formula, symmetry, system, method, remark, formation energy with Fermi level in mid gap [eV]
YOF, No. 14, "Hf_Y, at the chemical potential limit most favorable to the defect", r²SCAN with HSE06 band edges, -, -0.76
Hf₃TiO₈, No. 121, "Gd_Hf, 2a site at x = 0, y = 0, z = 0, growth conditions giving the lowest defect formation energy", r²SCAN with HSE06 band edges, -, -0.03
NaAu(IO3)4, P1, "F on O's site, site 1a at 0.85 0.34 0.55, in equilibrium with the phases into which the crystal would decompose", r²SCAN with HSE06 band edges, -, 0.37
Ba₆Sc₂Al₄O₁₅, No. 13, "Hᵢ, at the chemical potential limit most favorable to the defect", r²SCAN with HSE06 band edges, further charges may be stable, 0.58
La₂CuGaSe₅, No. 36, "Gd_La, 4a site at x = 0, y = 0.12, z = 0, growth conditions giving the lowest defect formation energy", r²SCAN+rVV10 with HSE06 band edges, -, 0.25
alpha-NbO₂, -, "C_O, at (0.01, 0.37, 0.99), Wyckoff 16f, defect E_form minimized over allowed chemical potentials", r²SCAN with HSE06 band edges, "further charges may be stable; The perfect crystal gains by a distortion that a defect or a carrier set off in another calculation, so it is probably unstable at 0 K, and these numbers are for the undistorted form", 2.13
Wadsley–Roth Nb₉O₂₁(PO₄), No. 82, "Hf_Nb, Wyckoff position 8g (0.11, 0.22, -0.01), chemical potential limit giving the lowest defect formation energy", r²SCAN with HSE06 band edges, "By its imaginary polar vibration the perfect crystal would distort at 0 K, and these numbers are for the undistorted form", 0.97
TlAlSiO₄, No. 62, "Ti_Al, at the chemical potential limit most favorable to the defect", r²SCAN with HSE06 band edges, further charges may be stable, -0.49
Mg₆SnO₈, No. 225, "Al_Sn, at the chemical potential limit most favorable to the defect", r²SCAN with HSE06 band edges, "further charges may be stable; The perfect crystal gains by a distortion that a defect or a carrier set off in another calculation, so it is probably unstable at 0 K, and these numbers are for the undistorted form", -0.39
Sr4Nb2O9, P63/m, "Mn on Nb's site, in the growth that favours it most", r²SCAN with HSE06 band edges, -, 0.72
YAl3N4, Cm, "Sm on Y's site, in the growth that favours it most", r²SCAN with HSE06 band edges, -, 0.37
LaMg₂NbN₄, No. 31, "Ti_Nb, at the chemical potential limit most favorable to the defect", r²SCAN with HSE06 band edges, -, 0.95